SrLi2P4O12 (C2); the Bethe-Salpeter equation (on r2SCAN's bands); BSE-calculated electron–hole binding energy of the lowest-lying spin-singlet exciton 1.371 eV; energy offset ΔE of the lowest optically bright exciton from the lowest singlet state 549 meV; first bright exciton's total oscillator strength 0.19 per nm³; lowest bright exciton oscillator strength for optimally polarised light 0.6 per nm³; ΔEST 179.4 meV
As3S6I (P-1); the Bethe-Salpeter equation (on r2SCAN's bands); BSE-calculated electron–hole binding energy of the lowest-lying spin-singlet exciton 0.642 eV; energy offset ΔE of the lowest optically bright exciton from the lowest singlet state 67 meV; first bright exciton's total oscillator strength 0.13 per nm³; lowest bright exciton oscillator strength for optimally polarised light 0.4 per nm³; ΔEST 422.9 meV
zincblende MgS; the Bethe-Salpeter equation (on r2SCAN's bands); BSE-calculated electron–hole binding energy of the lowest-lying spin-singlet exciton 0.283 eV; energy offset ΔE of the lowest optically bright exciton from the lowest singlet state 0.000 meV; first bright exciton's total oscillator strength 4.39 per nm³; lowest bright exciton oscillator strength for optimally polarised light 4.4 per nm³; ΔEST 35.5 meV
Ba2CsBr5 (P2_1/c); the Bethe-Salpeter equation (on r2SCAN's bands); BSE-calculated electron–hole binding energy of the lowest-lying spin-singlet exciton 0.758 eV; energy difference ΔE between the first non-dark singlet state and the lowest singlet state 14 meV; ΔEST 70.7 meV
WAlO4 (C2/m); the Bethe-Salpeter equation (on r2SCAN's bands); BSE-calculated electron–hole binding energy of the lowest-lying spin-singlet exciton 1.147 eV; energy difference ΔE between the first non-dark singlet state and the lowest singlet state 679 meV; ΔEST 439.3 meV
YRb3Cl6 (P4_2/m); the Bethe-Salpeter equation (on r2SCAN's bands); BSE-calculated electron–hole binding energy of the lowest-lying spin-singlet exciton 1.882 eV; energy offset ΔE of the lowest optically bright exciton from the lowest singlet state 263 meV; energy difference ΔE between the first non-dark singlet state and the lowest singlet state 168 meV; first bright exciton's total oscillator strength 0.39 per nm³; lowest bright exciton oscillator strength for optimally polarised light 1.2 per nm³; ΔEST 190.2 meV
LiBF4 (I4_1/a); the Bethe-Salpeter equation (on r2SCAN's bands); BSE-calculated electron–hole binding energy of the lowest-lying spin-singlet exciton 2.288 eV; energy offset ΔE of the lowest optically bright exciton from the lowest singlet state 0.000 meV; first bright exciton's total oscillator strength 1.83 per nm³; lowest bright exciton oscillator strength for optimally polarised light 2.7 per nm³; ΔEST 219.5 meV
CsClF4 (Immm), gap: HSE06; the Bethe-Salpeter equation (on r2SCAN's bands); BSE-calculated electron–hole binding energy of the lowest-lying spin-singlet exciton 3.868 eV; energy offset ΔE of the lowest optically bright exciton from the lowest singlet state 2006 meV; first bright exciton's total oscillator strength 0.21 per nm³; lowest bright exciton oscillator strength for optimally polarised light 0.6 per nm³; ΔEST 788.9 meV
NaHF2 (R-3m); the Bethe-Salpeter equation (on r2SCAN's bands); BSE-calculated electron–hole binding energy of the lowest-lying spin-singlet exciton 2.411 eV; energy offset ΔE of the lowest optically bright exciton from the lowest singlet state 147 meV; energy difference ΔE between the first non-dark singlet state and the lowest singlet state 147 meV; first bright exciton's total oscillator strength 3.02 per nm³; lowest bright exciton oscillator strength for optimally polarised light 9.1 per nm³; ΔEST 264.3 meV
quartz-type BPO4 (P3121), gap: HSE06; the Bethe-Salpeter equation (on r2SCAN's bands); BSE-calculated electron–hole binding energy of the lowest-lying spin-singlet exciton 1.143 eV; ΔEST 418.9 meV
KPF6 (R-3m); the Bethe-Salpeter equation (on r2SCAN's bands); BSE-calculated electron–hole binding energy of the lowest-lying spin-singlet exciton 2.472 eV; energy offset ΔE of the lowest optically bright exciton from the lowest singlet state 1123 meV; first bright exciton's total oscillator strength 2.29 per nm³; lowest bright exciton oscillator strength for optimally polarised light 3.4 per nm³; ΔEST 461.6 meV
TaLa2SbO8 (P2); the Bethe-Salpeter equation (on r2SCAN's bands); BSE-calculated electron–hole binding energy of the lowest-lying spin-singlet exciton 0.793 eV; energy offset ΔE of the lowest optically bright exciton from the lowest singlet state 456 meV; first bright exciton's total oscillator strength 0.39 per nm³; lowest bright exciton oscillator strength for optimally polarised light 1.2 per nm³; ΔEST 156.6 meV
wurtzite BeO; the Bethe-Salpeter equation (on r2SCAN's bands); BSE-calculated electron–hole binding energy of the lowest-lying spin-singlet exciton 0.741 eV; energy offset ΔE of the lowest optically bright exciton from the lowest singlet state 0.000 meV; energy difference ΔE between the first non-dark singlet state and the lowest singlet state 0.000 meV; first bright exciton's total oscillator strength 6.74 per nm³; lowest bright exciton oscillator strength for optimally polarised light 20.2 per nm³ [experimental value: exciton binding energy = 175 meV (wurtzite)]
AlBaF5 (P2_12_12_1); the Bethe-Salpeter equation (on r2SCAN's bands); BSE-calculated electron–hole binding energy of the lowest-lying spin-singlet exciton 1.215 eV; energy offset ΔE of the lowest optically bright exciton from the lowest singlet state 27 meV; energy difference ΔE between the first non-dark singlet state and the lowest singlet state 27 meV; first bright exciton's total oscillator strength 0.72 per nm³; lowest bright exciton oscillator strength for optimally polarised light 2.2 per nm³; ΔEST 160.8 meV
double perovskite LiBa2ReO6 (Fm-3m), gap: G0W0; the Bethe-Salpeter equation (on r2SCAN's bands); BSE-calculated electron–hole binding energy of the lowest-lying spin-singlet exciton 1.115 eV; energy offset ΔE of the lowest optically bright exciton from the lowest singlet state 559 meV; energy difference ΔE between the first non-dark singlet state and the lowest singlet state 559 meV; first bright exciton's total oscillator strength 1.15 per nm³; lowest bright exciton oscillator strength for optimally polarised light 1.2 per nm³; ΔEST 479.8 meV
NaClO4·H2O (Pna2_1); the Bethe-Salpeter equation (on r2SCAN's bands); BSE-calculated electron–hole binding energy of the lowest-lying spin-singlet exciton 2.391 eV; energy difference ΔE between the first non-dark singlet state and the lowest singlet state 178 meV; ΔEST 580.3 meV